Computed values

Task: estimate the rev-vdW-DF2 result for the reaction Ru(cymene)(chd)* → Ru(chd)* + cymene* on Ru(10-15) precovered with 0.6 cymene per nm² (1.69 nm² cell, chd: 1,3-cyclohexadiene, cymene: p-cymene) (remark: this method missed its lab check on clean surfaces' barriers; an adsorbate's ring lies on the surface, and has nearly left its metal; it may split as it lands; the barrier may be far too high, as the path may not begin at the reactant's lowest pose; the search may have missed a lower arrangement of the layer).
Answer: energy barrier for the surface reaction from the adsorbed initial state 0.81 eV

Q: What does RPBE//rev-vdW-DF2 give for the surface reaction SiH₃OC(CF₃)(CHC(CF₃)(O))(ads) → hfac(ads) + SiH₃(ads) on Ir(111) (hfac: hexafluoroacetylacetonate) (remark: the path may rise further; it probably has a faster way to split; only an estimate, as no saddle converged; further bonds break past the saddle; the reactant is unbound in this method, so this means little)?
A: The energy barrier for the surface reaction from the adsorbed initial state is 0.42 eV.

Task: estimate the rev-vdW-DF2 result for the Co(CH₂CHCH₂)(CO)₃* → Co(CO)₃* + CH₂CHCH₂* step on a mixed Co/Si-terminated CoSi(100) slab carrying 6.4 co-adsorbed Cl per nm² (supercell area of 1.56 nm²) (remark: this method missed its lab check on clean surfaces' barriers; the surface itself rearranges; the layer rearranges into a higher form than its reference, and a lower one may exist; only an estimate, as no saddle converged).
Answer: energy barrier for the surface reaction from the adsorbed initial state 1.73 eV, transition-state energy relative to the gas-phase reactant 1.09 eV and coverage-induced shift of the transition-state energy from its clean-surface value, both relative to the gas phase 1.93 eV

Q: What does optB88-vdW//rev-vdW-DF2 give for the Ru(OH)_ads → Ru_ads + OH_ads step on the Al/Ru-terminated RuAl(110) surface (remark: the same calculation in rev-vdW-DF2 missed its lab check)?
A: The energy barrier for the surface reaction from the adsorbed initial state is 0.49 eV.

Q: What does r2SCAN+rVV10//rev-vdW-DF2 give for the reaction cyclo[CH(Si)CHCHCHCH]* → (Cp)* + Si* on Si-terminated HfSi(210) (axes b < c < a) (remark: the same calculation in rev-vdW-DF2 missed its lab check; the barrier may be too low, as DFT didn't follow the whole path)?
A: The energy barrier for the surface reaction from the adsorbed initial state is 0.27 eV.

Task: estimate the optB88-vdW//rev-vdW-DF2 result for the reaction MoOF4* → MoF4* + O* on Mo(110) precovered with 10.7 CO per nm² (1.12 nm² cell) (remark: the same calculation in rev-vdW-DF2 missed its lab check on clean surfaces' barriers; a ligand has nearly left the adsorbed molecule; the barrier may be far too high, as the path may not begin at the reactant's lowest pose; the saddle has no imaginary mode on a rigid slab).
Answer: energy barrier for the surface reaction from the adsorbed initial state 0.67 eV

Task: estimate the rev-vdW-DF2 result for the reaction hfac* → CHC(CF3)O* + CF3CO* on Rh(100) (hfac: hexafluoroacetylacetonate) (remark: this method missed its lab check).
Answer: energy barrier for the surface reaction from the adsorbed initial state 0.60 eV

Task: estimate the rev-vdW-DF2 result for the reaction SiFI2* → SiFI* + I* on Si-terminated ZrSi2(021) (axes c < a < b) (remark: this method missed its lab check).
Answer: energy barrier for the surface reaction from the adsorbed initial state 0.19 eV

Q: What does r2SCAN+rVV10//rev-vdW-DF2 give for the reaction CH4* → CH3* + H* on Si-terminated CoSi2(111) precovered with 5.4 CH3 per nm² (1.12 nm² cell) (remark: the same calculation in rev-vdW-DF2 missed its lab check on clean surfaces' barriers; the surface itself rearranges)?
A: The energy barrier for the surface reaction from the adsorbed initial state is 1.31 eV, the transition-state energy relative to the gas-phase reactant is 1.15 eV and the coverage-induced shift of the transition-state energy from its clean-surface value, both relative to the gas phase is 0.14 eV.

Task: estimate the rev-vdW-DF2 result for CHCNH₂* dissociating to CHCNH* + H* on Al/Cu-terminated η2-CuAl(001) (b < c < a) (remark: this method missed its lab check).
Answer: energy barrier for the surface reaction from the adsorbed initial state 1.44 eV and transition-state energy relative to the gas-phase reactant -1.19 eV

Q: What does optB88-vdW//rev-vdW-DF2 give for Cl loss from SiHCl₃* to give SiHCl₂* and Cl* on the Si-terminated (112) facet of tetragonal-phase MoSi₂ already carrying 14.5 F adatoms per nm² (supercell area of 1.24 nm²) (remark: the same calculation in rev-vdW-DF2 missed its lab check on clean surfaces' barriers; the surface itself rearranges; the layer has a lower arrangement that the search missed; the layer rearranges into a higher form than its reference, and a lower one may exist; may include a further rebuilding of the surface)?
A: The energy barrier for the surface reaction from the adsorbed initial state is 3.14 eV.

Task: estimate the RPBE//rev-vdW-DF2 result for the reaction Zr(cyclo[C(CH3)CHCCHCH])* → Zr* + cyclo[C(CH3)CHCCHCH]* on Al-terminated D023-ZrAl3(110).
Answer: energy barrier for the surface reaction from the adsorbed initial state 2.35 eV

Q: What does optB88-vdW//rev-vdW-DF2 give for the reaction Nb(CH3)3Cl2* → Nb(CH3)3Cl* + Cl* on Si-terminated NbSi2(10-12) precovered with 7.8 Cl per nm² (1.53 nm² cell) (remark: the same calculation in rev-vdW-DF2 missed its lab check on clean surfaces' barriers; the surface itself rearranges; an adsorbed state may be short-lived; the layer has a lower arrangement that the search missed; the layer rearranges into a higher form than its reference, and a lower one may exist)?
A: The energy barrier for the surface reaction from the adsorbed initial state is 3.57 eV.

Q: What does optB88-vdW//rev-vdW-DF2 give for the reaction Al(Me-amd)I* → AlI* + Me-amd* on Al/Cu-terminated θ-CuAl2(101) (Me-amd: N,N'-dimethylacetamidinate) (remark: the same calculation in rev-vdW-DF2 missed its lab check)?
A: The energy barrier for the surface reaction from the adsorbed initial state is 0.75 eV.

Task: estimate the optB88-vdW//rev-vdW-DF2 result for the reaction Ni(CH2CHCH2)(Cp)* → Ni(cyclo[CCHCHCHCH])(CH2CHCH2)* + H* on Ni/Si-terminated NiSi(111) precovered with 2.6 N(CH3)2 per nm² (supercell area of 1.16 nm²) (remark: the same calculation in rev-vdW-DF2 missed its lab check on clean surfaces' barriers; the layer rearranges into a higher form than its reference, and a lower one may exist; the barrier may be too high, as the path starts above the reactants' lowest state).
Answer: energy barrier for the surface reaction from the adsorbed initial state 1.24 eV

Task: estimate the optB88-vdW//rev-vdW-DF2 result for loss of one I atom from adsorbed SiI₂OH to the surface, forming SiIOH* and I*, on Si-terminated Mo₅Si₃(110) (remark: the same calculation in rev-vdW-DF2 missed its lab check).
Answer: energy barrier for the surface reaction from the adsorbed initial state 0.32 eV

Q: What does optB88-vdW//rev-vdW-DF2 give for the reaction Al(dmap)(CH3)2* → Al(CH3)2* + dmap* on Al/Ni-terminated NiAl(110) precovered with 2.4 dmap per nm² (1.64 nm² cell, dmap: 1-dimethylamino-2-propoxide) (remark: the same calculation in rev-vdW-DF2 missed its lab check on clean surfaces' barriers; the layer has a lower arrangement that the search missed; the layer rearranges into a higher form than its reference, and a lower one may exist)?
A: The energy barrier for the surface reaction from the adsorbed initial state is 1.76 eV and the transition-state energy relative to the gas-phase reactant is 1.01 eV.

Q: What does rev-vdW-DF2 give for the reaction Al(CH3CH(CH2)CH3)(EtCp)* → Al(EtCp)* + CH3CH(CH2)CH3* on Al-terminated Ni2Al3(10-11) (remark: this method missed its lab check; an adsorbate's ring lies on the surface, and has nearly left its metal)?
A: The energy barrier for the surface reaction from the adsorbed initial state is 0.58 eV.

Q: What does rev-vdW-DF2 give for the reaction AlH3(N(CH3)3)* → AlH2(N(CH3)3)* + H* on Al-terminated Al3Ti(110) precovered with 15.0 F per nm² (1.4 nm² cell) (remark: this method missed its lab check on clean surfaces' barriers; the surface itself rearranges; the layer rearranges into a lower form than its reference; an adsorbed state may be short-lived; it may split as it lands; the layer has a lower arrangement that the search missed; the barrier may be far too high, as the path may not begin at the reactant's lowest pose; counts from the reactant's rearranged layer; the top may be too high, as its layer is in a higher form than the reactant's; may include a further rebuilding of the surface)?
A: The energy barrier for the surface reaction from the adsorbed initial state is 0.97 eV.

Q: What does optB88-vdW//rev-vdW-DF2 give for scission of surface-bound Al(CH₃)F₂ into surface-bound AlF₂ and CH₃ on Pt(111) (remark: the same calculation in rev-vdW-DF2 missed its lab check; a bond is so stretched that an adsorbate may be little more than its pieces)?
A: The energy barrier for the surface reaction from the adsorbed initial state is 0.06 eV.

Task: estimate the r2SCAN+rVV10//rev-vdW-DF2 result for the reaction SiH2I2* → SiH2I* + I* on Si-terminated NiSi2(111) precovered with 8.7 Cl per nm² (1.15 nm² cell) (remark: the same calculation in rev-vdW-DF2 missed its lab check on clean surfaces' barriers; the surface itself rearranges; the barrier may be too high, as the path starts above the reactants' lowest state; the layer rearranges into a higher form than its reference, and a lower one may exist).
Answer: energy barrier for the surface reaction from the adsorbed initial state 2.70 eV

Q: What does rev-vdW-DF2 give for the surface reaction SiH₄_ad → SiH₃_ad + H_ad on Si-terminated Mo₃Si(110) in the presence of 8.9 coadsorbed Cl per nm² (supercell area of 1.35 nm²) (remark: this method missed its lab check on clean surfaces' barriers; the layer rearranges into a higher form than its reference, and a lower one may exist)?
A: The energy barrier for the surface reaction from the adsorbed initial state is 1.08 eV, the E_TS − E(separately adsorbed products) is 0.53 eV and the transition-state energy relative to the gas-phase reactant is 0.91 eV.

Task: estimate the optB88-vdW//rev-vdW-DF2 result for the adsorbed-state conversion of Hf(NH₃)Br₃ into Hf(HBr)(NH₂)Br₂ on (100)-oriented HfN with hafnium/nitrogen surface termination (remark: the same calculation in rev-vdW-DF2 missed its lab check).
Answer: energy barrier for the surface reaction from the adsorbed initial state 1.68 eV